C5GeSi6 in C222, neutral carbon self-interstitial, 72-atom cell, from the pure elements by DFT-r2SCAN => E_form 4.17 eV
Zr6SnBi2 in P31m, neutral Bi-on-Zr antisite (4-fold site), 27-atom cell, from the pure elements by DFT-PBEsol => E_form 2.15 eV